Simulation summary

GGA-PBEsol predicts that the (1 0 0) surface of TaMoGe₂Si₂ (space group C2/m, #12) (16.3 Å thick film) has a surface energy γ of 1.94 J/m².

GGA-PBE gives the (11-20) surface of rhombohedral CsGeBr₃ (space group R3m, #160) (16.0 Å thick film) a surface energy γ of 0.04 J/m².

GGA-PBE gives the (1 0 0) surface of scandium tantalum ruthenium silicide ScTaRu₂Si₂ (space group Pmn2₁, #31) (4.0 Å thick film) a surface energy γ of 2.10 J/m².

LAK predicts that the (1 1 0) surface of aluminum nitride AlN (space group Fm-3m, #225) (4.3 Å thick film) (remark: doubtful: it includes the strain energy of another functional's geometry) has a surface energy γ of 3.77 J/m².

r²SCAN predicts that the (1 1 0) surface of Ru-Co-Ni-Al compound RuCoNiAl (space group F-43m, #216) (4.1 Å thick film) (remark: doubtful: it includes the strain energy of another functional's geometry) has a surface energy γ of 2.07 J/m².

PW91 gives the (1 0 0) surface of Pb₃Se₂Te (space group Immm, #71) (8.9 Å thick film) (remark: doubtful: it includes the strain energy of another functional's geometry) a surface energy γ of 0.29 J/m².

r²SCAN gives the (0 0 1) surface of W-Mo compound WMo (space group Imma, #74) (13.5 Å thick film) a surface energy γ of 3.28 J/m².

In the lab, Ag (Fm-3m) shows a mean surface energy of 1.14 J/m² (crystal-vapor). PET-OMat-S (machine-learned potential) gives the (311) surface of Ag (space group Fm-3m) (12.5 Å film) a surface energy γ of 0.83 J/m².

PBEsol+D3(BJ) gives the (1 0 0) surface of θ-Al₂Cu (space group I4/mcm, #140) (9.0 Å thick film) (remark: doubtful: it includes the strain energy of another functional's geometry) a surface energy γ of 2.09 J/m².

Experiment gives Mo (Im-3m) a mean surface energy of 1.96 J/m² (solid at melting point). GGA-PBEsol gives the (1 1 1) surface of bcc Mo (4.5 Å thick film) a surface energy γ of 3.31 J/m².

RPBE gives the (0 0 1) surface of titanium nickel silicide TiNiSi₂ (space group Pmmn, #59) (9.7 Å thick film) a surface energy γ of 1.12 J/m².

GGA-PBEsol gives the (100) surface of TiPtGe2 (space group Pmn21) (7.4 Å film) a surface energy γ of 1.60 J/m².

GGA-PBEsol predicts that the (1 0 0) surface of iron gallium nitride Fe₂GaN (space group P2₁, #4) (4.1 Å thick film) has a surface energy γ of 1.41 J/m².

GGA-PBE gives the (11-20) surface of MgGeN2 (space group P3m1) (11.2 Å film) (remark: doubtful: it includes the strain energy of another functional's geometry) a surface energy γ of 1.01 J/m².

PW91 predicts that the (101) surface of CuO (space group P42/mmc) (7.7 Å film) (remark: doubtful: it includes the strain energy of another functional's geometry) has a surface energy γ of 0.82 J/m².

MACE-MPA-0 (machine-learned potential) predicts that the (11-20) surface of Al2AsBi (space group R3m) (4.2 Å film) has a surface energy γ of 0.39 J/m².

MACE-MPA-0 (machine-learned potential) gives the (1 0 0) surface of strontium hafnium titanium oxide Sr₂HfTiO₆ (space group I4/m, #87) (8.5 Å thick film) a surface energy γ of 1.07 J/m².

GGA-PBE predicts that the (0 1 0) surface of gold lithium telluride AuLiTe₄ (space group P2/c, #13) (13.1 Å thick film) (remark: doubtful: it includes the strain energy of another functional's geometry) has a surface energy γ of 0.17 J/m².

GGA-PBE predicts that the (11-20) surface of Al2AsSb (space group R3m) (12.6 Å film) (remark: doubtful: it includes the strain energy of another functional's geometry) has a surface energy γ of 0.55 J/m².

r²SCAN predicts that the (110) surface of NiRu (space group P4/mmm) (5.4 Å film) has a surface energy γ of 2.81 J/m².

Experimentally, Zr (α (hcp), P63/mmc) has a mean surface energy of 1.9 J/m². GGA-PBE predicts that the (0 0 1) surface of Zr (space group Fm-3m, #225) (11.3 Å thick film) has a surface energy γ of 1.40 J/m².

GGA-PBE predicts that the (001) surface of FeB-type HfSi (space group Pnma) (7.9 Å film) has a surface energy γ of 2.32 J/m².

WC gives the (0 0 1) surface of potassium fluoride KF (space group Fm-3m, #225) (16.0 Å thick film) (remark: doubtful: it includes the strain energy of another functional's geometry) a surface energy γ of 0.17 J/m².

LDA gives the (10-10) surface of VMoN2 (space group P-3m1) (7.2 Å film) (remark: doubtful: it includes the strain energy of another functional's geometry) a surface energy γ of 2.59 J/m².